Simulation summary

Ca2TiGeO6 in I4/m
functional: SCAN
remark: doubtful: it includes the strain energy of another functional's geometry
energy of mixing from CaTiO3 and CaGeO3 in the I4/mcm structure: -22.53 meV/atom